DFT results

crystal & system & method & remark & ²⁵Mg quadrupolar coupling constant C$_Q$ [MHz] & spin density integrated over the atom's Voronoi cell [electrons] \\
\hline
MgO & N$_{\mathrm{O}}$–H$_{\mathrm{i}}$ center, charge -1, spin 1/2, about Cs symmetry, nucleus: Mg with 1 H at 1.88 Å and 6 O at 2.08 to 2.19 Å, 1.88 Å from the atom with the most spin, mean of 2 alike & DD-PBE0 on HSE06 geometries & this charge is never the stable one & -1.61 & -0.002 \\